Computed values

Formula  Space group  Case  Functional  Remark  Calculated smallest direct gap [eV]
Zr₂SSeTe₂  Pm, #6  nanosheet, 4 ML  HSE06+D3(BJ)  doubtful  0.265
InP (indium phosphide)  -  film, in (100) orientation,, thickness ≈ 14 Å, N substituted for the outermost P  HSE06  -  0.798